First-principles data

amorphous InGaZnO4 of low density (4.75 g/cm³), In atom (with a share of the trapped electrons; neighbours O at 2.08, 2.17, 2.27 and 2.54 Å; nearest metal Ga at 2.61 Å; 1.46 Å from the defect) at an O vacancy (charge 0; the missing O was bonded to 2 In and 1 Ga; nearest metals In at 1.5 Å, Ga at 1.9 Å, Zn at 3.0 Å, In at 3.1 Å and Ga at 3.4 Å)
functional: r2SCAN
remark: such values missed their lab check, which had only other elements; a learned potential made the glass; includes a lasting rearrangement of the glass; the sign means little, as η is near 1
quadrupole coupling C_Q of ¹¹⁵In: -347 MHz
field-gradient asymmetry η: 0.97